Simulation summary

Ru/o-HfO2/Ru stack in short circuit ((111)-oriented Pca2_1 film, (0001)-oriented metal), 6 cation planes thick, hcp Ru strained to fit the film, abrupt single-domain model, polarization counted from cubic fluorite, with 1/2 F added for each outermost cation at its top interface, polarized away from the top interface | PBEsol on r2SCAN+rVV10 geometries (remark: not checked against measurements; includes any change in the interface's reconstruction) | energy change from the stoichiometric interface (relative to F2 at 0 K, uncorrected): -2.96 eV per F added
Pca2_1 Hf0.5Zr0.5O2(111) ferroelectric capacitor with Rh(111) electrodes under short-circuit boundary conditions, 6 cation planes thick, ordered alloy, fcc Rh strained to fit the film, abrupt single-domain model, polarization counted from cubic fluorite, with 1/2 F added for each outermost cation at its top interface, polarized toward the top interface | RPBE on r2SCAN+rVV10 geometries (remark: not checked against measurements; the film became distorted at an interface; includes any change in the interface's reconstruction) | energy change from the stoichiometric interface (relative to F2 at 0 K, uncorrected): -2.66 eV per F added